{"formula": "CsRbO", "sg": "F-43m, No. 216", "case": "ε_biax = -1.5% in the (001) plane", "xc": "GGA-PBE", "elastic strain energy [meV per atom]": 2.553, "mean biaxial stress (tension positive) [GPa]": -0.954}
{"formula": "CsRb3H4", "sg": "Pm-3m, No. 221", "case": "uniaxially strained by -0.75% along [110]", "xc": "PET-OMat-S+D3(BJ) (machine-learned potential)", "elastic strain energy [meV per atom]": 0.110, "σ (uniaxial, tension positive) [GPa]": -0.155}
{"formula": "Mo4As3P", "sg": "C2, No. 5", "case": "ε_biax = +1% in the (100) plane", "xc": "PET-OMat-S (machine-learned potential)", "elastic strain energy [meV per atom]": 3.506, "mean biaxial stress (tension positive) [GPa]": 3.485}
{"formula": "WTiO4", "sg": "Cmmm, No. 65", "case": "ε_biax = -1% in the (010) plane", "xc": "r²SCAN", "remark": "doubtful: it includes the strain energy of another functional's geometry", "elastic strain energy [meV per atom]": -1.750}